Calculated properties

With optB88-vdW//r²SCAN+rVV10, we obtain for the reaction O-[C4H12NSi]* + Hf(MeCp)2Me(OMe) → O-Hf(MeCp)2(OMe)* + [C4H12NSi]Me (Hf(MeCp)2Me(OMe) = methoxo(methyl)bis(methylcyclopentadienyl)hafnium) at a full inhibitor layer of bis(dimethylamino)dimethylsilane (bound by SiMe2(NMe2)2 + H* → SiC4H12N* + C2H7N; 2.1 per nm²), less one molecule per cell, on OH-terminated amorphous SiO2 (4.1 OH nm⁻²) (simulation cell cross-section 1.45 nm²) (remark: not checked against measurements; a higher saddle may lie on the way; from a constrained structure, not a true saddle; one patch of a glass that a learned potential made; the reference layer relaxed to a lower form; the slab has a lower form) a transition-state energy (relative to the separated reactants) of 1.77 eV and an activation barrier (from the adsorbed state) of 3.01 eV.
Calculations on the reaction Ru(tmm)(CO)3 → Ru(tmm)(CO)2* + CO (Ru(tmm)(CO)3 = tricarbonyl(trimethylenemethane)ruthenium) at a full inhibitor layer of butanal (bound by butanal + H* → C4H9O*; 3.0 per nm²), less one molecule per cell, on hydroxylated m-ZrO2(-111) with 4.5 × 10¹⁴ bridging OH/cm² (simulation cell cross-section 1.33 nm²) with optB88-vdW//r²SCAN+rVV10 (remark: not checked against measurements) yield a transition-state energy (relative to the separated reactants) of 0.68 eV, an activation barrier (from the adsorbed state) of 1.80 eV, a shift of the transition-state energy by the inhibitor (inhibited less uninhibited surface, each at its best site) of 0.05 eV, a reaction energy (from the separated reactants to the adsorbed products) of 0.56 eV and a reaction energy (from the separated reactants to the separated products) of 0.57 eV.
With r²SCAN+rVV10, we obtain for the reaction ZnEt2 → C4H9Zn* + H* (by C-H scission; ZnEt2 = diethylzinc) at a full inhibitor layer of aniline (bound by aniline → C6H6N* + ½ H2; 2.6 per nm²) on Mo(110) (clean surface) (simulation cell cross-section 1.54 nm²) (remark: not checked against measurements; the inhibitors move aside, over an unknown barrier) a transition-state energy (relative to the separated reactants) of 1.22 eV, an activation barrier (from the adsorbed state) of 1.87 eV, a shift of the transition-state energy by the inhibitor (inhibited less uninhibited surface, each at its best site) of 2.94 eV and a reaction energy (from the separated reactants to the adsorbed products) of 0.82 eV.
With rev-vdW-DF2//r²SCAN+rVV10, we obtain for the reaction Ru(tmm)(CO)3 → Ru(tmm)(CO)2* + CO* (with further changes of bonds; Ru(tmm)(CO)3 = tricarbonyl(trimethylenemethane)ruthenium) on bare (010) surface plane of NiSi (Pnma indexing, shortest cell edge along b) (simulation cell cross-section 1.13 nm²) (remark: r2SCAN+rVV10 missed its lab check on barriers; the slab has a lower form) a transition-state energy (relative to the separated reactants) of -1.15 eV.